HSE06 on r2SCAN geometries run on amorphous Ga-Zn mixed oxide with a molar Ga-to-Zn ratio of 1:5, Zn atom (bonded to 4 O; 2.50 Å from the defect) at an O vacancy holding two H (charge +2; as one H on metal and a hydroxyl; the missing O was bonded to 4 Zn; nearest metals Zn at 1.9 Å, Zn at 1.9 Å, Zn at 2.3 Å, Zn at 2.9 Å and Zn at 3.1 Å) (remark: such values missed their lab check; a learned potential made the glass; the sign means little, as η is near 1) finished: ⁶⁷Zn NMR quadrupolar coupling parameter C_Q = -23.2 MHz
LAK on r2SCAN geometries run on amorphous In-Zn mixed oxide with a molar In-to-Zn ratio of 1:5, Zn atom (bonded to 5 O; to 4 O without the defect; 3.72 Å from the defect) at an O vacancy holding one H (charge -1; as H on metal; the missing O was bonded to 2 In and 2 Zn; nearest metals Zn at 1.8 Å, In at 2.3 Å, In at 2.4 Å, Zn at 2.7 Å and Zn at 3.6 Å) (remark: such values missed their lab check; a learned potential made the glass; it may ionize in a larger cell; metals trap two of the electrons, and in HSE06 such forms are almost never as stable as charge +1) finished: ⁶⁷Zn NMR quadrupolar coupling parameter C_Q = 10.8 MHz
DFT-r2SCAN run on amorphous In-Zn mixed oxide with a molar In-to-Zn ratio of 1:2, Zn atom (bonded to 4 O; 2.15 Å from the defect) at an O vacancy (charge +2; the missing O was bonded to 2 In and 2 Zn; nearest metals Zn at 2.2 Å, Zn at 2.7 Å, In at 2.8 Å, In at 3.0 Å and Zn at 3.1 Å) (remark: such values missed their lab check; a learned potential made the glass) finished: ⁶⁷Zn NMR quadrupolar coupling parameter C_Q = 35.0 MHz, EFG tensor asymmetry = 0.32
LAK on r2SCAN geometries run on amorphous Ga-Zn oxide (Ga:Zn = 1:1), Zn atom (bonded to 4 O; 3.69 Å from the defect) at interstitial H (charge +1; as a hydroxyl; nearest metals Ga at 2.3 Å, Zn at 2.4 Å, Zn at 2.5 Å, Ga at 2.7 Å and Ga at 2.8 Å) (remark: such values missed their lab check; a learned potential made the glass) finished: ⁶⁷Zn NMR quadrupolar coupling parameter C_Q = 29.7 MHz
HSE06 on r2SCAN geometries run on amorphous In-Zn mixed oxide with a molar In-to-Zn ratio of 1:3, Zn atom (with a share of the trapped electrons; neighbours O at 1.88, 1.97 and 2.13 Å; nearest metal In at 2.50 Å; 1.91 Å from the defect) at an O vacancy with one H 3.4 Å away (charge -1; as H on metal; the missing O was bonded to 4 Zn; the metals nearest to the vacant site are In at 1.8 Å, Zn at 1.9 Å, Zn at 1.9 Å, Zn at 2.7 Å and Zn at 3.1 Å) (remark: such values missed their lab check; a learned potential made the glass; it may ionize in a larger cell; metals trap two of the electrons, and in HSE06 such forms are almost never as stable as charge +1) finished: ⁶⁷Zn NMR quadrupolar coupling parameter C_Q = 26.2 MHz, EFG tensor asymmetry = 0.81